First-principles data

When the Mg-F pair (MgSi–FO) in α-quartz SiO2 (charge 0, spin 1/2, about C1 symmetry, nucleus: O with 2 Si at 1.60 to 1.62 Å, 2.56 Å from the atom with the most spin) is calculated with r2SCAN on HSE06 geometries (remark: HSE06, which gave the structure, may spread the hole too far), the C_Q(¹⁷O) is -4.69 MHz and the spin density integrated over the atom's Voronoi cell is 0.043 electrons.